First-principles data

When Mg2Hg4Se5S (space group Cm) is calculated with PBEsol, the B0 is 51 GPa.
We ran PBEsol on tetragonal LaCuAuGe2 (space group I-4m2) and found that its D(E) averaged from about 0.2 eV below to about 0.2 eV above EF is 0.267 states/eV per atom, its Voigt–Reuss–Hill shear modulus is 42.06 GPa, its Hill Young's modulus EH is 111.5 GPa, its stiffness matrix element C11 is 174.2 GPa, its stiffness matrix element C12 is 54.09 GPa and its stiffness matrix element C13 is 82.74 GPa.
When tetragonal Y2CuO2 (space group I4/mmm) is calculated with HSE06, the D(E) averaged from about 0.2 eV below to about 0.2 eV above EF is 0.167 states/eV per atom, the Voigt–Reuss–Hill shear modulus is 32.47 GPa, the Hill Young's modulus EH is 85.50 GPa, the stiffness matrix element C11 is 148.7 GPa, the stiffness matrix element C12 is 67.32 GPa and the stiffness matrix element C13 is 36.60 GPa.
We ran r2SCAN on monoclinic Cd3Zn2Se3Te2 (space group Cm) and found that its formation enthalpy is -0.68 eV atom⁻¹.
When trigonal Pb3ZnS3Se (space group P3m1) is calculated with MACE-MPA-0 (machine-learned potential), the formation enthalpy is -0.44 eV atom⁻¹.
We ran BEEF-vdW on orthorhombic YPd (space group Cmcm) and found that its formation enthalpy is -0.90 eV atom⁻¹. Measurements on YPd (phase not stated) find a formation enthalpy of -190 kJ/mol (298 K, high temperature calorimetry).
We ran HISS on tetragonal TiW (space group I4/mmm) and found that its D(E) averaged from about 0.2 eV below to about 0.2 eV above EF is 0.992 states/eV per atom.
We ran HSE06 on tetragonal BaCd3S4 (space group P4/mmm) (at a pressure of 2 GPa) and found that its length of lattice vector a is 4.113 Å, its length of lattice vector c is 10.95 Å, its density ρ is 5.405 g cm⁻³, its mean distance to the closest neighbouring atom is 2.638 Å and its mean distance d_avg of the 6 nearest atoms from the Cd site is 2.826 Å.
When wurtzite CdSe (space group P63mc) (-1.5% (11-20) biaxial strain) is calculated with DD-RSH-CAM, the calculated direct band gap is 1.728 eV. Experiment gives unstrained CdSe (hexagonal, P63mc) a band gap of 1.74 eV.
We ran CAM-B3LYP on rhombohedral HgZn4SSe4 (space group R3m) (+1% biaxial (10-10) strain at constant perpendicular cell length) and found that its calculated direct band gap is 3.529 eV, its E(ε) − E(0) is 2.222 meV/atom and its mean in-plane stress (negative in compression) is 1.468 GPa.
We ran PET-MAD-S 1.6 (machine-learned potential) on Ga5N2As3 (space group R3m) (on the lattice of Ga5N2P3) and found that its lowest optical-branch frequency at the BZ center (negative for an imaginary mode) is 44.97 cm^-1.
When rhombohedral Sc2RhZn3 (space group R-3m) is calculated with rSCAN (remark: doubtful: it includes the strain energy of another functional's geometry), the formation enthalpy is -0.57 eV atom⁻¹.
We ran TM on Sc3Pd2Zn (space group P4/mmm) and found that its formation enthalpy is -0.67 eV atom⁻¹.
We ran HSE06 on orthorhombic Mg3ZrTi2Pd6 (space group Immm) and found that its D(E) averaged from about 0.4 eV below to about 0.4 eV above EF is 0.581 states/eV per atom and its ΔE_mix vs. Fm-3m MgZrPd2 and Fm-3m MgTiPd2 is 3.364 meV/atom.
When tetragonal B2AlP2As (space group I-4m2) is calculated with PBEsol (remark: doubtful), the low-frequency dielectric constant is 11.2.
We ran HSE06 on rhombohedral KZnSH (space group R-3m) and found that its cell volume per atom is 20.0 Å³/atom.